Computed values

transition-state theory on r²SCAN+rVV10 gives the reaction [C2H3O2]* + Ru(tmm)(CO)3 → [C2H3O2]Ru(tmm)(CO)2* + CO (Ru(tmm)(CO)3 = tricarbonyl(trimethylenemethane)ruthenium) at a full inhibitor layer of acetic acid (bound by AcOH + OH* → C2H3O2* + H2O; 3.8 per nm²) on model Ru native oxide: disordered RuO₂ overlayer on Ru(0001), 3.8 OH per nm² (1.57 nm² cell, gas at 10 Pa) (remark: not checked against measurements; an unconfirmed saddle; one patch of a glass that a learned potential made; with estimated vibrations) a base-10 logarithm of the Arrhenius A factor for reaction from the adsorbed precursor state in s⁻¹ at 250 °C of 12.8.

transition-state theory on r²SCAN+rVV10 gives the reaction Mo(C6H6)2 → C12H11Mo* + H* (by C-H scission, on the surface's metal atoms) on clean distorted cubic-phase TaN(100) (1.54 nm² cell, gas at 10 Pa) (remark: this method missed its lab check on sticking probabilities; a lower, reacted state exists; a structure isn't fully relaxed; the ideal slab's distortion is peculiar to this cell; the saddle may be that of another motion; with estimated vibrations) a base-10 logarithm of the Arrhenius A factor for reaction from the adsorbed precursor state in s⁻¹ at 250 °C of 11.9 and a log k (base 10, k in s⁻¹) for the surface reaction from the adsorbed state at 250 °C of -5.6.

transition-state theory on r²SCAN+rVV10 gives the reaction Ru(acac)2(CO)2 → RuC12H14O6* (in which the surface's Si-Si bond parts; Ru(acac)2(CO)2 = bis(acetylacetonato)dicarbonylruthenium) on H/Si(100)-(2×1) at one H per dimer atom (2.36 nm² cell, gas at 10 Pa) (remark: this method missed its lab check on sticking probabilities; with estimated vibrations) a base-10 logarithm of the Arrhenius A factor for reaction from the adsorbed precursor state in s⁻¹ at 250 °C of 12.8 and a log k (base 10, k in s⁻¹) for the surface reaction from the adsorbed state at 250 °C of -9.0.

transition-state theory on r²SCAN+rVV10 gives the reaction O-[C3H9Si]* + Ir(MeCp)(chd) → O-Ir(chd)* + [C3H9Si]MeCp (Ir(MeCp)(chd) = (1,3-cyclohexadiene)(methylcyclopentadienyl)iridium) at a full inhibitor layer of (dimethylamino)trimethylsilane (bound by SiMe3(NMe2) + H* → SiC3H9* + C2H7N; 2.8 per nm²) on amorphous SiO₂ with 4.1×10¹⁴ OH/cm² (1.45 nm² cell, gas at 10 Pa) (remark: not checked against measurements; from a constrained structure, not a true saddle; one patch of a glass that a learned potential made; the slab has a lower form; with estimated vibrations) a base-10 logarithm of the Arrhenius A factor for reaction from the adsorbed precursor state in s⁻¹ at 250 °C of 12.7 and a log k (base 10, k in s⁻¹) for the surface reaction from the adsorbed state at 250 °C of -30.2.

transition-state theory on r²SCAN+rVV10 gives the reaction HfCl4 → HfCl3* + Cl* at a full inhibitor layer of butanethiol (bound by BuSH → C4H9S* + ½ H2; 5.0 per nm²), less one molecule per cell, on 0.50 ML O/Mo(110) in the (2×1) phase (3-fold hollow sites) (1.82 nm² cell, gas at 10 Pa) (remark: not checked against measurements; from a constrained structure, not a true saddle; the inhibitors move aside, over an unknown barrier; the reference layer relaxed to a lower form; the top may be a constrained point on the way into the layer; with estimated vibrations) a base-10 logarithm of the Arrhenius A factor for reaction from the adsorbed precursor state in s⁻¹ at 250 °C of 12.2 and a log k (base 10, k in s⁻¹) for the surface reaction from the adsorbed state at 250 °C of 12.5.

transition-state theory on r²SCAN+rVV10 gives the reaction Si(nPr)(OMe)3 → Si(nPr)(OMe)2* + OMe* (with one of the surface's OH pulled off it and onto the Si; Si(nPr)(OMe)3 = trimethoxy(propyl)silane) on monoclinic ZrO₂(1̄11), hydroxylated (4.5 bridging OH per nm²) (1.33 nm² cell, gas at 10 Pa) (remark: this method missed its lab check on sticking probabilities; a higher saddle may lie on the way; includes a rearrangement of the surface; with estimated vibrations) a base-10 logarithm of the Arrhenius A factor for reaction from the adsorbed precursor state in s⁻¹ at 250 °C of 12.8 and a log k (base 10, k in s⁻¹) for the surface reaction from the adsorbed state at 250 °C of 6.5.

transition-state theory on r²SCAN+rVV10 predicts that the reaction Hf(NMe2)4 → HfC8H24N4(H)* (in which the surface's O-H bond parts, with what it took from the surface in brackets; Hf(NMe2)4 = tetrakis(dimethylamido)hafnium) at a full inhibitor layer of (dimethylamino)dimethyl(3,3,3-trifluoropropyl)silane (bound by SiMe2(C2H4CF3)(NMe2) + H* → SiC5H10F3* + C2H7N; 1.7 per nm²), less one molecule per cell, on amorphous HfO2 with 6.7 OH per nm² (1.19 nm² cell, gas at 10 Pa) (remark: not checked against measurements; one patch of a glass that a learned potential made; with estimated vibrations) has a base-10 logarithm of the Arrhenius A factor for reaction from the adsorbed precursor state in s⁻¹ at 250 °C of 9.9 and a log k (base 10, k in s⁻¹) for the surface reaction from the adsorbed state at 250 °C of 8.3.

transition-state theory on r²SCAN+rVV10 predicts that the reaction HfCp(NMe2)3 → C11H22HfN3* + H* (by C-H scission; HfCp(NMe2)3 = (cyclopentadienyl)tris(dimethylamido)hafnium) on clean TiC(100) (1.21 nm² cell, gas at 10 Pa) (remark: this method missed its lab check on sticking probabilities; with estimated vibrations) has a base-10 logarithm of the Arrhenius A factor for reaction from the adsorbed precursor state in s⁻¹ at 250 °C of 12.8 and a log k (base 10, k in s⁻¹) for the surface reaction from the adsorbed state at 250 °C of 2.0.

transition-state theory on r²SCAN+rVV10 predicts that the reaction [C4H2S]H* + RuO4 → [C4H2S]ORuO2(OH)* at a full inhibitor layer of thiophene (bound by thiophene → C4H3S* + ½ H2; 4.7 per nm²) on bare Cu(111) slab (1.48 nm² cell, gas at 10 Pa) (remark: not checked against measurements; the adsorbed precursor is ionized, so this holds only at about one per cell; with estimated vibrations) has a base-10 logarithm of the Arrhenius A factor for reaction from the adsorbed precursor state in s⁻¹ at 250 °C of 11.6 and a log k (base 10, k in s⁻¹) for the surface reaction from the adsorbed state at 250 °C of 5.3.

transition-state theory on r²SCAN+rVV10 gives the reaction RuO4 → RuO4* (between the inhibitors) at a full inhibitor layer of 1-octanethiol (bound by OctSH → C8H17S* + ½ H2; 5.7 per nm²) on bare Ru(0001) slab (1.57 nm² cell, gas at 10 Pa) (remark: not checked against measurements; from a constrained structure, not a true saddle; the adsorbed precursor is ionized, so this holds only at about one per cell; the inhibitors move aside, over an unknown barrier; the top may be a constrained point on the way into the layer; with estimated vibrations) a base-10 logarithm of the Arrhenius A factor for reaction from the adsorbed precursor state in s⁻¹ at 250 °C of 12.1 and a log k (base 10, k in s⁻¹) for the surface reaction from the adsorbed state at 250 °C of 5.9.

transition-state theory on r²SCAN+rVV10 gives the reaction GaMe3 → GaMe2* + Me* (GaMe3 = trimethylgallium) at a full inhibitor layer of butanethiol (bound by BuSH → C4H9S* + ½ H2; 5.6 per nm²) on clean TiN(100) (1.78 nm² cell, gas at 10 Pa) (remark: not checked against measurements; from a constrained structure, not a true saddle; its electronic state is in doubt; the inhibitors move aside, over an unknown barrier; the reference layer relaxed to a lower form; with estimated vibrations) a base-10 logarithm of the Arrhenius A factor for reaction from the adsorbed precursor state in s⁻¹ at 250 °C of 10.6 and a log k (base 10, k in s⁻¹) for the surface reaction from the adsorbed state at 250 °C of -21.5.

transition-state theory on r²SCAN+rVV10 predicts that the reaction SiH(NMe2)3 → SiH(NMe2)2* + NMe2* (SiH(NMe2)3 = tris(dimethylamino)silane) at a full inhibitor layer of butanethiol (bound by BuSH → C4H9S* + ½ H2; 6.1 per nm²), less one molecule per cell, on bare W(110) slab (1.48 nm² cell, gas at 10 Pa) (remark: not checked against measurements; from a constrained structure, not a true saddle; the inhibitors move aside, over an unknown barrier; the reference layer relaxed to a lower form; with estimated vibrations) has a base-10 logarithm of the Arrhenius A factor for reaction from the adsorbed precursor state in s⁻¹ at 250 °C of 10.3 and a log k (base 10, k in s⁻¹) for the surface reaction from the adsorbed state at 250 °C of -32.9.

transition-state theory on r²SCAN+rVV10 gives the reaction O-H* + HfCp2Me2 → O-Hf(C5H5)Me2* + CpH (HfCp2Me2 = bis(cyclopentadienyl)dimethylhafnium) on native oxide of Co metal (wurtzite CoO(0001) model, 5.7 bridging OH groups per nm²) (1.40 nm² cell, gas at 10 Pa) (remark: this method missed its lab check on sticking probabilities; a lower path may exist; with estimated vibrations) a base-10 logarithm of the Arrhenius A factor for reaction from the adsorbed precursor state in s⁻¹ at 250 °C of 12.3 and a log k (base 10, k in s⁻¹) for the surface reaction from the adsorbed state at 250 °C of 4.1.

transition-state theory on r²SCAN+rVV10 gives the reaction HfCl4 → HfCl3* + Cl* at a full inhibitor layer of butanethiol (bound by BuSH → C4H9S* + ½ H2; 6.5 per nm²) on clean NiAl(110) (0.92 nm² cell, gas at 10 Pa) (remark: not checked against measurements; an inhibitor lifts off the surface, over an unknown barrier; from a constrained structure, not a true saddle; includes a rearrangement of the surface; its electronic state is in doubt; the inhibitors move aside, over an unknown barrier; with estimated vibrations) a base-10 logarithm of the Arrhenius A factor for reaction from the adsorbed precursor state in s⁻¹ at 250 °C of 12.5 and a log k (base 10, k in s⁻¹) for the surface reaction from the adsorbed state at 250 °C of -17.3.

transition-state theory on r²SCAN+rVV10 gives the reaction Ru(tmm)(CO)3 → Ru(tmm)(CO)2* + CO (Ru(tmm)(CO)3 = tricarbonyl(trimethylenemethane)ruthenium) at a full inhibitor layer of octylphosphonic acid (bound by OctPO3H2 + NH2* → PC8H18O3* + NH3; 4.3 per nm²) on amorphous Si₃N₄ film surface with NH₂ and NH site densities of 4.3 and 4.3 nm⁻², respectively (1.16 nm² cell, gas at 10 Pa) (remark: not checked against measurements; a structure isn't fully relaxed; energies may be too low, as the slab itself rearranged; from a constrained structure, not a true saddle; its edge-sharing tetrahedra may be unusually reactive; one patch of a glass that a learned potential made; other bonds change too; the slab has a lower form; with estimated vibrations) a base-10 logarithm of the Arrhenius A factor for reaction from the adsorbed precursor state in s⁻¹ at 250 °C of 13.5.

transition-state theory on r²SCAN+rVV10 predicts that the reaction Mo(MeCp)(CO)2(NO) → Mo(CO)2(NO)* + MeCp* (Mo(MeCp)(CO)2(NO) = dicarbonyl(methylcyclopentadienyl)(nitrosyl)molybdenum) on amorphous Ta₂O₅ with 4.7×10¹⁴ OH/cm² (1.27 nm² cell, gas at 10 Pa) (remark: this method missed its lab check on sticking probabilities; one patch of a glass that a learned potential made; the saddle may be that of another motion; the slab has a lower form; with estimated vibrations) has a base-10 logarithm of the Arrhenius A factor for reaction from the adsorbed precursor state in s⁻¹ at 250 °C of 13.2 and a log k (base 10, k in s⁻¹) for the surface reaction from the adsorbed state at 250 °C of -3.8.

transition-state theory on r²SCAN+rVV10 gives the reaction Ge-H* + SiCl4 → Ge-SiCl3* + HCl on H/Si₀.₅Ge₀.₅(100)-(2×1) (two H per dimer, one on each atom) (1.22 nm² cell, gas at 10 Pa) (remark: this method missed its lab check on sticking probabilities; one random arrangement of the alloy; other bonds change too; with estimated vibrations) a base-10 logarithm of the Arrhenius A factor for reaction from the adsorbed precursor state in s⁻¹ at 250 °C of 12.2 and a log k (base 10, k in s⁻¹) for the surface reaction from the adsorbed state at 250 °C of -5.4.

transition-state theory on r²SCAN+rVV10 gives the reaction Ru(tmm)(CO)3 → Ru(tmm)(CO)2* + CO (Ru(tmm)(CO)3 = tricarbonyl(trimethylenemethane)ruthenium) at a full inhibitor layer of butanethiol (bound by BuSH + OH* → C4H9S* + H2O; 5.8 per nm²), less one molecule per cell, on hydroxylated hexagonal La2O3(0001), with 10.0 OH per nm² (1.20 nm² cell, gas at 10 Pa) (remark: not checked against measurements; from a constrained structure, not a true saddle; the slab has a lower form; the surface has many forms, and lower ones may exist; with estimated vibrations) a base-10 logarithm of the Arrhenius A factor for reaction from the adsorbed precursor state in s⁻¹ at 250 °C of 12.3 and a log k (base 10, k in s⁻¹) for the surface reaction from the adsorbed state at 250 °C of -24.7.

transition-state theory on r²SCAN+rVV10 gives the reaction O-H* + SiCl4 → O-SiCl3* + HCl on amorphous Al2O3 with 7.2 OH per nm² (1.11 nm² cell, gas at 10 Pa) (remark: this method missed its lab check on sticking probabilities; a lower path may exist; an adduct forms first, over the path's highest saddle; includes a surface proton's move; one patch of a glass that a learned potential made; other bonds change too; the slab has a lower form) a base-10 logarithm of the Arrhenius A factor for reaction from the adsorbed precursor state in s⁻¹ at 250 °C of 12.5 and a log k (base 10, k in s⁻¹) for the surface reaction from the adsorbed state at 250 °C of 10.9.

transition-state theory on r²SCAN+rVV10 predicts that the reaction N-H* + Hf(NMe2)4 → N-Hf(NMe2)3* + HNMe2 (Hf(NMe2)4 = tetrakis(dimethylamido)hafnium) at a full inhibitor layer of (dimethylamino)trimethylsilane (bound by SiMe3(NMe2) + H* → SiC3H9* + C2H7N; 2.5 per nm²), less one molecule per cell, on a-Si₂N₂O with NH₂, OH and NH surface densities of 1.7, 3.4 and 3.4 nm⁻² (1.18 nm² cell, gas at 10 Pa) (remark: not checked against measurements; its edge-sharing tetrahedra may be unusually reactive; one patch of a glass that a learned potential made; the slab has a lower form; with estimated vibrations) has a base-10 logarithm of the Arrhenius A factor for reaction from the adsorbed precursor state in s⁻¹ at 250 °C of 6.0 and a log k (base 10, k in s⁻¹) for the surface reaction from the adsorbed state at 250 °C of -7.1.